Calculated properties

compound	space group	functional	remark	energy of mixing from SrCaF4 and SrMgF4 in the P4/mmm structure [meV/atom]
Sr2CaMgF8	I4/mmm	r²SCAN	doubtful: the cell and its end members may not have kept one structure	3.906